DFT (PBE) predicts that rock salt MnN has a lead of parallel spins with both orders on one structure of -89.8 meV per magnetic atom, a change of the lead of parallel spins for each 1% more volume of -4.25 meV per magnetic atom and a size of the moments with parallel spins over that in the opposed order of 0.95. r2SCAN+U predicts that CoMoF6 in R-3 has a lead of parallel spins with both orders on one structure of -21.8 meV per magnetic atom, a change of the lead of parallel spins for each 1% more volume of 1.08 meV per magnetic atom, an excess volume of parallel spins over the opposed order of 1.48 %, a size of the moments with parallel spins over that in the opposed order of 1.01, a size of the change in the lead of parallel spins for 1% more volume of 1.08 meV per magnetic atom and a size of the change of volume that would bring the two orders level of 20.1 %. r2SCAN meta-GGA gives Fe2Co2Si in R-3m a lead of parallel spins with both orders on one structure of 165.0 meV per magnetic atom, a change of the lead of parallel spins for each 1% more volume of -1.72 meV per magnetic atom, an excess volume of parallel spins over the opposed order of -0.98 % and a size of the moments with parallel spins over that in the opposed order of 1.00. r2SCAN+U predicts that trigonal silver aluminum chromium oxide (Ag2AlCrO4) in No. 164 has a lead of parallel spins with both orders on one structure of -26.4 meV per magnetic atom, a change of the lead of parallel spins for each 1% more volume of 4.35 meV per magnetic atom, an excess volume of parallel spins over the opposed order of 0.45 %, a size of the moments with parallel spins over that in the opposed order of 1.02, a share of the antiparallel order's lead that 1% more volume takes away of 16.5 % and a lead of the antiparallel order, with both orders on one structure of 26 meV per magnetic atom. r2SCAN+U predicts that KVSi2O6 in C2/c has a lead of parallel spins with both orders on one structure of 0.7 meV per magnetic atom, a change of the lead of parallel spins for each 1% more volume of -0.02 meV per magnetic atom, an excess volume of parallel spins over the opposed order of 0.00 %, a size of the moments with parallel spins over that in the opposed order of 1.00, a size of the change in the lead of parallel spins for 1% more volume of 0.02 meV per magnetic atom and a size of the change of volume that would bring the two orders level of 29.1 %. r2SCAN+U gives rhombohedral sodium manganese bromide (NaMnBr3) in No. 148 a lead of parallel spins with both orders on one structure of -0.6 meV per magnetic atom, a change of the lead of parallel spins for each 1% more volume of 0.04 meV per magnetic atom, a size of the moments with parallel spins over that in the opposed order of 1.00 and an excess volume of parallel spins over the opposed order of 0.02 %. r2SCAN+rVV10 predicts that orthorhombic iron oxide (FeO) in No. 62 has a lead of parallel spins with both orders on one structure of -61.7 meV per magnetic atom, a change of the lead of parallel spins for each 1% more volume of 4.53 meV per magnetic atom, an excess volume of parallel spins over the opposed order of 1.76 %, a size of the moments with parallel spins over that in the opposed order of 1.04, a share of the antiparallel order's lead that 1% more volume takes away of 7.3 % and a lead of the antiparallel order, with both orders on one structure of 62 meV per magnetic atom. r2SCAN+U gives tetragonal FePO4 in No. 82 a lead of parallel spins with both orders on one structure of -14.9 meV per magnetic atom, a change of the lead of parallel spins for each 1% more volume of -0.29 meV per magnetic atom and a size of the moments with parallel spins over that in the opposed order of 1.00. r2SCAN+U predicts that Na2VF4 in Cmmm has a lead of parallel spins with both orders on one structure of -6.5 meV per magnetic atom, a change of the lead of parallel spins for each 1% more volume of 0.70 meV per magnetic atom, an excess volume of parallel spins over the opposed order of 0.30 %, a size of the moments with parallel spins over that in the opposed order of 1.00, a size of the change in the lead of parallel spins for 1% more volume of 0.70 meV per magnetic atom and a size of the change of volume that would bring the two orders level of 6.7 %. r2SCAN+U gives monoclinic cobalt scandium fluoride (Co3Sc2F15) in No. 10 a lead of parallel spins with both orders on one structure of -108.0 meV per magnetic atom, a change of the lead of parallel spins for each 1% more volume of 1.98 meV per magnetic atom, an excess volume of parallel spins over the opposed order of 0.46 % and a size of the moments with parallel spins over that in the opposed order of 1.01. r2SCAN+U predicts that wurtzite MnO has a lead of parallel spins with both orders on one structure of -159.2 meV per magnetic atom, a change of the lead of parallel spins for each 1% more volume of 8.17 meV per magnetic atom and a size of the moments with parallel spins over that in the opposed order of 1.02. r2SCAN+U gives trigonal nickel technetium fluoride (NiTcF6) in No. 163 a lead of parallel spins with both orders on one structure of -23.3 meV per magnetic atom, a change of the lead of parallel spins for each 1% more volume of 2.26 meV per magnetic atom, a size of the moments with parallel spins over that in the opposed order of 1.02, an excess volume of parallel spins over the opposed order of 1.16 %, a size of the change in the lead of parallel spins for 1% more volume of 2.26 meV per magnetic atom and a size of the change of volume that would bring the two orders level of 9.3 %. r2SCAN meta-GGA predicts that 1T-Li2NiO2 has a lead of parallel spins with both orders on one structure of -1.3 meV per magnetic atom, a change of the lead of parallel spins for each 1% more volume of 0.04 meV per magnetic atom, a size of the moments with parallel spins over that in the opposed order of 1.00 and an excess volume of parallel spins over the opposed order of 0.01 %. r2SCAN+U gives monoclinic lanthanum iron chromium oxide (La2FeCrO6) in No. 14 a lead of parallel spins with both orders on one structure of -27.3 meV per magnetic atom, a change of the lead of parallel spins for each 1% more volume of 2.51 meV per magnetic atom, an excess volume of parallel spins over the opposed order of 0.37 %, a size of the moments with parallel spins over that in the opposed order of 1.03, a size of the change in the lead of parallel spins for 1% more volume of 2.51 meV per magnetic atom and a size of the change of volume that would bring the two orders level of 9.6 %.